Computed values

GGA-PBE run on PdSb2 (space group Pa-3) finished: density = 8.226 g/cm³, mean distance to the nearest neighbour = 2.717 Å, lattice constant a = 6.562 Å, mean distance from the Pd site to its 6 nearest neighbours = 2.717 Å; vs measured: density 8.625 g/cm³ (pyrite, 298 K), a = 6.44 Å (C2 (pyrite type))
GGA-PBEsol run on monoclinic Y2GeSiO7 (space group C2/m), -2% uniaxial strain along [100] finished: mean electron mass = 0.48 m_e
HSE06 hybrid DFT run on BN, 2D slab, +2% biaxial strain in its plane finished: electron affinity = 1.02 eV
GGA-PBEsol run on orthorhombic MnTe (manganese telluride) (space group Cmcm), +2.4% uniaxial strain along [010], other dimensions held finished: mean distance to the nearest neighbour = 2.743 Å, shortest distance from Te to its first shell of neighbours = 2.743 Å, longest distance from Te to its first shell of neighbours = 2.876 Å
r2SCAN meta-GGA run on trigonal HfSiC2 (space group P3m1), -2% uniaxial strain along [0001] finished: mean electron mass = 0.32 m_e
SevenNet-l3i5+D3(BJ) (machine-learned potential) run on Zr2PtNiGe2 (space group P-4m2) finished: lowest optical phonon at the zone centre (negative if imaginary) = 99.77 cm⁻¹
r2SCAN meta-GGA run on spinel Sn3N4, at 12 GPa finished: theoretical band gap = 1.50 eV; vs measured: Sn3N4 (γ, spinel, Fd-3m) at ambient pressure: band gap 1.55 eV
r2SCAN meta-GGA run on Hf3ZrSe8 (hafnium zirconium selenide), 2D slab finished: ionization energy = 5.96 eV